Computed values

Compound  System  Functional  Remark  Infrared band strength per cell for out-of-plane polarisation [km/mol]
otherwise H-covered Si(110)  band of the P-H stretch of PH2 bonded to Si (2 modes per cell) at the reacting site after the step PH3(g) → PH2* + H* (at two bonded surface atoms (bare Si and bare Si)), 1.3 nm² cell  PBEsol  not checked against measurements; the product may have lower forms  0.6
hydroxylated (101) face of α-cristobalite SiO2 with 4.9 OH nm⁻² present as single silanols  band of the symmetric Si-O stretch of O bonded to two Si (mixed with the skeletal bend at Si bonded to C and three O; motion of the slab's own bonds; one mode per cell) at the reacting site after the step O-H* + Si(nPr)(OMe)3 → O-Si(nPr)(OMe)2* + MeOH, 1.6 nm² surface cell  PBEsol  not checked against measurements; the product may have lower forms; less sure, as it couples to atoms that were held  3.5